Formula, Symmetry, Theory, Result
Hg3Ge3Si5O17, "P1, no. 1", an optimally tuned hybrid with spin-orbit coupling, calculated bandgap energy 4.7 eV
NaAuI2, "Pmmn, no. 59", HSE06, enthalpy of formation -0.7 eV per atom
TiGeO3, R-3, HSE06, calculated bandgap energy 2.1 eV
NaZrMnH6, "P6_3mc, no. 186", r2SCAN, electronic contribution to the dielectric constant from r2SCAN 9.31